Crystal, Case, Theory, Remark, Hf–F separation at the saddle point for the bond that forms [angstrom], O–Si separation at the saddle point for the bond that forms [angstrom], d_TS(F–Si) of the bond cleaved in the reaction [angstrom], Minimum possible magnitude of the transition state's imaginary frequency [cm^-1]
amorphous Si3N4 with 4.3 × 10¹⁴ F/cm² and 4.3 × 10¹⁴ NH/cm², "reaction F* + Hf(OtBu)4 → OtBu* + HfF(OtBu)3 (Hf(OtBu)4 = tetrakis(tert-butoxo)hafnium), lateral cell area: 1.16 nm²", r2SCAN+rVV10, crowded by its periodic images; one patch of a glass that a learned potential made; the slab has a lower form, 2.25, 2.20, 1.69, 106